Computed values

Compound & Symmetry & Case & Method & Enthalpy of formation [eV per atom] \\
\hline
NH$_4$CrCl$_3$ & No. 2 & - & r2SCAN+rVV10 & -0.96 \\
NiIrZnGa & R-3m & - & DFT (r2SCAN) & -0.35 \\
K$_2$CrMnAs$_2$ & No. 49 & - & DFT (r2SCAN) & -0.54 \\
Mg5Au6Sn9 & R3m & - & DFT (r2SCAN) & -0.34 \\
Ac2MgSe4 & Pnma & - & hybrid DFT (HSE06) & -2.00 \\
Ti$_2$Nb$_5$C & No. 12 & - & r2SCAN+rVV10 & -0.24 \\
Cs$_2$ZnSiS$_4$ & No. 5 & - & hybrid DFT (HSE06) & -1.20 \\
KFeF4 & P-6m2 & - & r2SCAN+U & -2.76 \\
PtSnSe4 & C2/m & no spin & r2SCAN+rVV10 & -0.45 \\
Gd$_5$Pd$_2$ & No. 15 & - & DFT (r2SCAN) & -0.49 \\
KMnCl4 & R-3 & - & r2SCAN+U & -1.59 \\
CaMo2N2 & R-3m & - & DFT (r2SCAN) & -0.68 \\